Task: estimate the AFQMC on cohesion (against r²SCAN) result for thortveitite-type O7P2Zn2.
Answer: correction by AFQMC to the cohesive energy -0.02 eV per atom

Task: estimate the AFQMC on cohesion (against r²SCAN) result for Al2As2CaO7 (R32).
Answer: correction by AFQMC to the cohesive energy -0.02 eV per atom

Q: What does AFQMC on cohesion (against r²SCAN) give for Cu2Se2Sr (P-3m1)?
A: The correction by AFQMC to the cohesive energy is -0.12 eV per atom.

Task: estimate the AFQMC on cohesion (against r²SCAN+rVV10) result for OSr2Te (P4/nmm).
Answer: correction by AFQMC to the cohesive energy -0.26 eV per atom

Task: estimate the AFQMC on cohesion (against r²SCAN) result for BaO4S (I41/amd).
Answer: correction by AFQMC to the cohesive energy -0.06 eV per atom

Q: What does AFQMC on cohesion (against r²SCAN) give for O6SrW2 (C2/m)?
A: The correction by AFQMC to the cohesive energy is 0.04 eV per atom.

Q: What does AFQMC on cohesion (against r²SCAN) give for BMgNaO3 (C2/c)?
A: The correction by AFQMC to the cohesive energy is -0.04 eV per atom.

Task: estimate the AFQMC on cohesion (against r²SCAN) result for Al2GeTe (I-42d).
Answer: correction by AFQMC to the cohesive energy 0.08 eV per atom